With HSE06-D3//r2SCAN+rVV10, we obtain for PH3 on AlN(10-10) where each outermost Al holds one NH2 and each outermost N holds one H (adsorbed as the whole molecule, 1.08 per square nanometre) (remark: not checked against measurements) an adsorption energy, defined as E(adsorbate/surface) − E(surface) − E(free adsorbate) of -0.30 eV.
Calculations on SiF2(ads) on Ir(100) with r2SCAN+rVV10//rev-vdW-DF2 (remark: the same calculation in rev-vdW-DF2 missed its lab check) yield an energy of adsorption (negative = exothermic) of -4.00 eV and a formation energy relative to HF(g), SiH4(g) and H2(g) of -4.86 eV.
With rev-vdW-DF2, we obtain for MoI4 adsorbed on Si-precovered Mo(110) with 10.7 Si atoms per nm² (supercell area of 1.12 nm²) (remark: this method missed its lab check on clean surfaces; an adsorbed state may be short-lived) an energy of adsorption (negative = exothermic) of -3.12 eV.
With optB88-vdW//rev-vdW-DF2, we obtain for SiH3Cl adsorbed on Co/Si-terminated CoSi(100) precovered with 1.9 (Cp) per nm² (1.56 nm² cell) (remark: the same calculation in rev-vdW-DF2 missed its lab check on clean surfaces; it may split as it lands) an energy of adsorption (negative = exothermic) of -1.63 eV.
With rev-vdW-DF2, we obtain for adsorbed SiH3N(CH3)2 on Me-amd-precovered (1.9 nm⁻²) Ni/Si-terminated NiSi(111) (1.54 nm² cell, Me-amd: N,N'-dimethylacetamidinate) (remark: this method missed its lab check on clean surfaces; the layer rearranges into a higher form than its reference, and a lower one may exist; an adsorbed state may be short-lived; the search may have missed a lower arrangement of the layer) an energy of adsorption (negative = exothermic) of -0.98 eV.
Calculations on IrCl(CO)3 on the Al/Ir-terminated (110) surface of IrAl at an initial CH3CH(CH2)CH3 coverage of 2.0 nm⁻² (supercell area of 1.02 nm²) with rev-vdW-DF2 (remark: this method missed its lab check on clean surfaces; a bond is so stretched that an adsorbate may be little more than its pieces; an adsorbed state may be short-lived; it may split as it lands) yield an energy of adsorption (negative = exothermic) of -3.55 eV.
With r2SCAN+rVV10//rev-vdW-DF2, we obtain for Al(CH3)3 adsorbed on Al-terminated RuAl(100) with 3.1 Cp groups per nm² adsorbed beforehand (supercell area of 1.61 nm²) (remark: the same calculation in rev-vdW-DF2 missed its lab check on clean surfaces) an energy of adsorption (negative = exothermic) of -0.73 eV.
Calculations on HCOOH adsorbed on bare GaAs(110) (coverage 0.74 per nm², intact) with rev-vdW-DF2//r2SCAN+rVV10 (remark: the same calculation in r2SCAN+rVV10 missed its lab check) yield an adsorption energy, defined as E(adsorbate/surface) − E(surface) − E(free adsorbate) of -0.70 eV.